Simulation summary

With r²SCAN, we obtain for Al3Sc(111)/SiO2(0001) coincidence interface (α-quartz, O-terminated), Al on Sc site (substituting on the most open Sc site, one antisite atom per 0.87 nm², matched at 3:4 surface cells, rotated by 30°, SiO2 strained by 1.7% and 1.7%) (remark: not checked against measurements; an idealized interface, with no sites tried inside the SiO2; the partner has distorted; a lower structure may exist) an energy of the segregated solute minus that of the solute on a substitutional site in bulk Al3Sc of -0.47 eV.
With r²SCAN, we obtain for Al-site Ni at the [001] symmetric tilt Σ5 (210) boundary in the L1₂ intermetallic Al3Sc (replacing Al at the most open boundary site, coverage of one solute atom per 1.12 nm²) (remark: not checked against measurements) an energy of the segregated solute minus that of the solute on a substitutional site in bulk Al3Sc of -0.96 eV.
With GGA-PBEsol, we obtain for S substituting for Al at the coincidence interface of Al3Sc(111) with Si-terminated 3C-SiC(111) (1 solute per 1.16 nm², 4:13 surface unit cell match, twist angle 13.9°, SiC strain 4.1% and 4.1%) (remark: not checked against measurements; an idealized interface, with no sites tried inside the SiC) an energy change on moving the solute from a substitutional site in bulk Al3Sc to the most stable segregation site of -1.41 eV.
Calculations on Cl substituting for Al at the coincidence interface of Al3Sc(111) with two sheets of graphene (solute coverage of one atom per 0.87 nm², surface unit cells matched 3:16, relative rotation 30°, 1.8% and 1.8% strain on graphene) with rev-vdW-DF2 (remark: not checked against measurements; an idealized interface, with no sites tried inside the graphene; the solute relaxes over 1 Å off that site) yield an energy change on moving the solute from a substitutional site in bulk Al3Sc to the most stable segregation site of -2.14 eV.
Calculations on Cl on the Al site at the coincidence interface between Al3Sc(111) and N-terminated TaN(0001) in the WC structure (1 solute per 0.87 nm², 1:4 surface unit cell match, twist angle 0°, TaN strain -1.6% and -1.6%) with r²SCAN (remark: not checked against measurements; an idealized interface, with no sites tried inside the TaN) yield an energy change on moving the solute from a substitutional site in bulk Al3Sc to the most stable segregation site of -1.06 eV.
With r²SCAN, we obtain for Al substituting for Sc at the coincidence interface of Al3Sc(111) with Ti-terminated TiN(111) (one antisite atom per 0.87 nm², matched at 1:4 surface cells, rotated by 0°, TiN strained by -3.4% and -3.4%) (remark: not checked against measurements; an idealized interface, with no sites tried inside the TiN) an energy change on moving the solute from a substitutional site in bulk Al3Sc to the most stable segregation site of -1.59 eV.
Calculations on substitutional Cl on the Sc site at the Al3Sc(111)/Ti(0001) coincidence interface (Γ = 1/0.87 atoms/nm², 1:4 interface supercell, twisted by 0°, Ti lattice strained -1.6% and -1.6%) with RPBE (remark: not checked against measurements; an idealized interface, with no sites tried inside the Ti) yield an energy change on moving the solute from a substitutional site in bulk Al3Sc to the most stable segregation site of -2.23 eV.
Calculations on Al substituting for Sc at the metastable form of the coincidence interface of Al3Sc(111) with N-terminated wurtzite AlN(000-1) (substituting on the most compressed Sc site, one antisite atom per 1.16 nm², matched at 4:13 surface cells, rotated by 13.9°, AlN strained by 3.2% and 3.2%) with r²SCAN (remark: not checked against measurements; an idealized interface, with no sites tried inside the AlN; the clean interface may be only metastable) yield an energy of the segregated solute minus that of the solute on a substitutional site in bulk Al3Sc of -0.23 eV.